| Formula | Symmetry | Theory | Remark | net spin moment [Bohr magnetons per atom] |
|---|---|---|---|---|
| orthorhombic Ba1 Bi2 S4 | Cmc2_1, #36 | GGA-PBE | - | 0.0 |
| LiCd2GaS4 | I-4 | HSEsol | - | 0.0 |
| tetragonal Cl1 Na1 O4 | I4_1/a, #88 | PBE0 | - | 0.0 |
| tetragonal Li1 Tc1 Ti2 | P4/mmm, #123 | r²SCAN | - | 0.3 |
| Cs2TiI6 | Fm-3m | r²SCAN+rVV10 | - | 0.0 |
| orthorhombic ordered Na0.5Li0.5Cl | Pna2_1, #33 | r²SCAN | - | 0.0 |
| orthorhombic C8 O4 Se2 | Pnnm, #58 | r²SCAN+D4 | - | 0.0 |
| monoclinic Cs3 Ni2 O5 | C2/m, #12 | r²SCAN+U | - | 0.0 |
| orthorhombic F7 O4 Y5 | Aem2, #39 | r²SCAN0 | - | 0.0 |
| monoclinic F1 Mn1 O1 | C2/m, #12 | r²SCAN+U | - | 0.0 |
| triclinic Ca7 Fe2 O10 | P-1, #2 | r²SCAN+U | - | 0.0 |
| tetragonal Al4 C1 Er1 Mo2 | I4/mmm, #139 | r²SCAN | 4f moments left out | 0.0 |
| cubic F6 K2 Ni1 V1 | Fm-3m, #225 | r²SCAN | - | 0.5 |
| monoclinic Cr1 F2 | C2/m, #12 | GGA-PBE | - | 0.0 |
| Cs2TlSbCl6 | R-3 | r²SCAN+rVV10 | - | 0.0 |
| Rb2LiDyCl6 | I4/m | r²SCAN+rVV10 | 4f moments left out | 0.0 |